Calculated properties

PBEsol run on C14 HfFe2 (P63/mmc) finished: E_f = -0.4 eV per atom
LDA run on ScNbCo2Bi2 (R3m) finished: E_f = -0.4 eV per atom
PBE+U run on Cu1 F6 Mn1 Na2 (P4mm) finished: E_f = -2.6 eV per atom
SevenNet-0 (machine-learned potential) run on ScBa2TaO6 (P4/mmm), P4/mmm order with 67% unlike pairs finished: E_f = -3.2 eV per atom